Simulation summary

zinc-blende GaAs [F-43m], Si on Ga's site next to a vacancy of As, net spin 0 μB at charge 0 and 1 μB at charge -1
functional: HISS
remark: the same atoms are lower as another defect; other motions may carry the capture; such barriers missed their lab check, and real ones can be far lower
hole capture barrier from Marcus theory (initial charge state -1): 0.46 eV

β-Ga2O3 [C2/m], Te on O's site, on the O site with 3 Ga neighbours at a mean 1.91 Å, net spin 0 μB at charge +2 and 1 μB at charge +1
functional: HISS
remark: a lower electronic state was found; one charge is never the lowest (negative U); one vibration describes it poorly; such barriers missed their lab check, and real ones can be far lower
Eb (Marcus), electron capture, q = +2: 0.01 eV

4H-SiC [P63mc], As on Si's site next to a vacancy of C, on the hexagonal site of C and the hexagonal site of Si, net spin 0 μB at charge +1 and 1 μB at charge 0
functional: DD-r2SCAN
remark: the carrier changes its orbital on the way; such barriers missed their lab check, and real ones can be far lower
Eb (Marcus), electron capture, q = +1: 0.26 eV
hole capture barrier from Marcus theory (initial charge state 0): 1.04 eV

alpha-quartz silicon dioxide [P3221], iridium incorporated on the silicon sublattice (IrSi), μ_tot(q = 0) = 3 μB, μ_tot(q = -1) = 2 μB, q = -1 in a metastable atomic configuration
functional: HISS
remark: such barriers missed their lab check, and real ones can be far lower
Eb (Marcus), electron capture, q = 0: 2.08 eV